Relaxed structures from a DFT study of SiMe3(NMe2) adsorbed on Ge(111), with one Cl on each top Ge atom

They can include metastable forms and reference structures, such as a clean host or a free molecule. Learned potentials proposed many of the starting structures, and made any amorphous part.

A slab (C5Cl9Ge54H24NSi), relaxed in r2SCAN+rVV10 with the first 27 atoms held:
94
Lattice="11.9997 0 0 -5.9999 10.3921 0 0 0 32" pbc="T T F"
H 0 0 5
H 4 0 5
H 8 0 5
H -2 3.464 5
H 2 3.464 5
H 6 3.464 5
H -4 6.928 5
H 0 6.928 5
H 4 6.928 5
Ge 0 0 6.541
Ge 4 0 6.541
Ge 8 0 6.541
Ge -2 3.464 6.541
Ge 2 3.464 6.541
Ge 6 3.464 6.541
Ge -4 6.928 6.541
Ge 0 6.928 6.541
Ge 4 6.928 6.541
Ge 0 2.309 7.357
Ge 4 2.309 7.357
Ge 8 2.309 7.357
Ge -2 5.773 7.357
Ge 2 5.773 7.357
Ge 6 5.773 7.357
Ge -4 9.237 7.357
Ge 0 9.237 7.357
Ge 4 9.237 7.357
Ge 0 2.308 9.792
Ge 4.003 2.309 9.793
Ge 8.001 2.307 9.794
Ge -1.998 5.771 9.793
Ge 2.004 5.776 9.793
Ge 6.003 5.773 9.794
Ge -3.998 9.237 9.793
Ge 0.003 9.237 9.794
Ge 4.001 9.238 9.793
Ge 2.002 1.154 10.61
Ge 6.002 1.153 10.617
Ge 10.002 1.153 10.616
Ge 0.007 4.618 10.608
Ge 4.004 4.618 10.615
Ge 8.003 4.615 10.614
Ge -1.997 8.08 10.61
Ge 2.004 8.084 10.618
Ge 6.003 8.081 10.614
Ge 6.01 1.148 13.064
Ge 9.993 1.149 13.063
Ge 2.002 1.153 13.058
Ge 0.009 4.62 13.055
Ge 4.006 4.62 13.065
Ge 8.005 4.615 13.063
Ge -1.997 8.078 13.057
Ge 2.003 8.099 13.068
Ge 6.003 8.083 13.063
Ge 0.001 0.002 13.834
Ge -1.986 3.462 13.825
Ge 2.008 3.461 13.837
Ge 6.006 3.457 13.838
Ge -3.996 6.925 13.838
Ge 0.009 6.929 13.832
Ge 4 6.931 13.837
Ge -1.996 10.387 13.827
Ge 8.003 0.006 13.884
Cl 8.001 0.02 16.05
Cl 6.014 3.448 15.998
Cl -1.956 3.474 15.983
Cl 2.017 3.456 15.994
Cl -3.994 6.918 15.995
Cl 0.009 6.931 15.991
Cl 4.001 6.936 15.999
Cl -2.015 10.364 15.985
Cl 5.994 10.39 15.993
H 8.268 2.616 17.996
H 5.564 1.032 18.064
H 1.961 8.119 18.091
H 4.021 9.295 18.13
H 0.5 8.829 18.779
H 10.131 0.506 18.863
C 1.578 8.728 18.917
N 2.219 10.03 18.91
C 3.665 9.916 18.96
C 8.271 2.564 19.086
C 5.648 1.022 19.153
H 9.304 2.656 19.429
H 5.077 0.171 19.531
H 5.165 1.928 19.53
H 7.726 3.434 19.462
Si 7.438 1.001 19.673
H 1.76 8.173 19.851
H 4.02 9.455 19.896
C 7.563 0.886 21.54
H 8.606 0.872 21.867
H 1.087 10.369 21.915
H 7.077 1.736 22.026

A slab (C5Cl9Ge54H24NSi), relaxed in r2SCAN+rVV10 with the first 27 atoms held:
94
Lattice="11.9997 0 0 -5.9999 10.3921 0 0 0 32" pbc="T T F"
H 0 0 5
H 4 0 5
H 8 0 5
H -2 3.464 5
H 2 3.464 5
H 6 3.464 5
H -4 6.928 5
H 0 6.928 5
H 4 6.928 5
Ge 0 0 6.541
Ge 4 0 6.541
Ge 8 0 6.541
Ge -2 3.464 6.541
Ge 2 3.464 6.541
Ge 6 3.464 6.541
Ge -4 6.928 6.541
Ge 0 6.928 6.541
Ge 4 6.928 6.541
Ge 0 2.309 7.357
Ge 4 2.309 7.357
Ge 8 2.309 7.357
Ge -2 5.773 7.357
Ge 2 5.773 7.357
Ge 6 5.773 7.357
Ge -4 9.237 7.357
Ge 0 9.237 7.357
Ge 4 9.237 7.357
Ge 0.002 2.308 9.794
Ge 4.002 2.307 9.793
Ge 8.004 2.307 9.794
Ge -1.998 5.769 9.794
Ge 2.001 5.771 9.792
Ge 6.004 5.77 9.793
Ge -3.997 9.235 9.794
Ge 0.003 9.233 9.793
Ge 4.005 9.237 9.793
Ge 6.004 1.149 10.61
Ge 2.004 1.151 10.614
Ge 10.005 1.152 10.617
Ge 0.004 4.615 10.617
Ge 4.003 4.616 10.61
Ge 8.004 4.614 10.618
Ge -1.996 8.077 10.615
Ge 2.008 8.08 10.609
Ge 6.006 8.078 10.616
Ge 6.004 1.146 13.057
Ge 2.005 1.151 13.064
Ge 10.004 1.164 13.066
Ge -0.007 4.609 13.065
Ge 4.003 4.614 13.058
Ge 8.012 4.606 13.067
Ge -1.994 8.075 13.065
Ge 2.01 8.079 13.056
Ge 6.009 8.078 13.066
Ge 2.003 3.462 13.834
Ge 6.004 3.455 13.828
Ge -3.991 6.915 13.842
Ge 0.015 6.921 13.828
Ge 4.009 6.922 13.838
Ge -5.997 10.389 13.836
Ge -1.994 10.384 13.839
Ge 2.01 10.388 13.832
Ge -1.995 3.461 13.884
Cl -1.985 3.449 16.049
Cl 5.982 3.433 15.985
Cl 2.003 3.459 15.993
Cl -3.976 6.898 16.003
Cl 0.044 6.933 15.986
Cl 4.017 6.917 15.995
Cl -5.99 10.386 15.997
Cl -1.992 10.376 15.997
Cl 2.01 10.388 15.991
H 7.648 4.42 18.021
H -1.644 5.988 18.035
H 10.012 1.095 18.076
H 0.067 2.283 18.092
H 8.563 1.789 18.803
H 0.177 3.887 18.818
C 9.644 1.697 18.914
C -0.279 2.903 18.926
N -1.726 3.003 18.901
C 7.706 4.393 19.111
C -1.661 5.922 19.125
H 7.125 3.538 19.462
H 7.216 5.295 19.491
H -0.634 6.002 19.487
H -2.206 6.792 19.501
Si -2.516 4.357 19.671
H 9.852 1.137 19.84
H 0.096 2.446 19.856
C 9.558 4.215 21.539
H 9.068 3.303 21.889
H -1.41 4.195 21.896
H 9.059 5.061 22.02

A slab (C5Cl9Ge54H24NSi), relaxed in r2SCAN+rVV10 with the first 27 atoms held:
94
Lattice="11.9997 0 0 -5.9999 10.3921 0 0 0 32" pbc="T T F"
H 0 0 5
H 4 0 5
H 8 0 5
H -2 3.464 5
H 2 3.464 5
H 6 3.464 5
H -4 6.928 5
H 0 6.928 5
H 4 6.928 5
Ge 0 0 6.541
Ge 4 0 6.541
Ge 8 0 6.541
Ge -2 3.464 6.541
Ge 2 3.464 6.541
Ge 6 3.464 6.541
Ge -4 6.928 6.541
Ge 0 6.928 6.541
Ge 4 6.928 6.541
Ge 0 2.309 7.357
Ge 4 2.309 7.357
Ge 8 2.309 7.357
Ge -2 5.773 7.357
Ge 2 5.773 7.357
Ge 6 5.773 7.357
Ge -4 9.237 7.357
Ge 0 9.237 7.357
Ge 4 9.237 7.357
Ge 0.002 2.307 9.793
Ge 4.003 2.307 9.794
Ge 8.001 2.308 9.794
Ge -2 5.771 9.792
Ge 2.003 5.771 9.793
Ge 6.001 5.769 9.794
Ge -3.998 9.233 9.793
Ge 0.004 9.237 9.793
Ge 4.003 9.235 9.794
Ge 2.003 1.149 10.61
Ge 6.004 1.153 10.618
Ge 10.003 1.151 10.614
Ge 0.002 4.617 10.609
Ge 4.003 4.615 10.617
Ge 8.002 4.615 10.617
Ge -1.993 8.08 10.61
Ge 2.005 8.079 10.616
Ge 6.003 8.077 10.615
Ge 2.003 1.146 13.056
Ge 6.003 1.165 13.067
Ge 10.004 1.151 13.063
Ge 0.002 4.615 13.056
Ge 4.011 4.607 13.066
Ge 7.992 4.609 13.065
Ge -1.992 8.08 13.058
Ge 2.007 8.079 13.066
Ge 6.005 8.076 13.065
Ge -1.998 3.463 13.833
Ge 2.002 3.456 13.825
Ge -3.988 6.921 13.831
Ge 0.008 6.922 13.838
Ge 4.007 6.916 13.841
Ge -5.995 10.385 13.839
Ge -1.991 10.389 13.833
Ge 2.001 10.391 13.836
Ge 6.003 3.463 13.885
Cl 8.01 0 15.998
Cl 1.978 3.432 15.982
Cl -1.996 3.46 15.992
Cl -3.965 6.928 15.989
Cl 0.017 6.918 15.995
Cl 4.02 6.902 16.002
Cl -5.991 10.376 15.996
Cl -1.99 10.391 15.992
Cl 6.003 3.461 16.05
H 3.627 4.473 17.986
H 6.025 1.131 18.084
H 8.055 2.36 18.096
H 6.338 6.039 18.086
H 4.566 1.792 18.825
H 8.13 3.975 18.803
C 5.65 1.726 18.925
N 6.248 3.048 18.902
C 7.697 2.981 18.924
C 3.66 4.41 19.075
C 6.278 5.962 19.173
H 3.084 3.535 19.382
H 3.148 5.29 19.473
H 5.705 6.82 19.534
H 7.288 6.054 19.578
Si 5.425 4.381 19.674
H 5.88 1.175 19.85
H 8.086 2.544 19.858
C 5.453 4.204 21.54
H 4.953 3.286 21.859
H 6.476 4.174 21.923
H 4.944 5.041 22.026
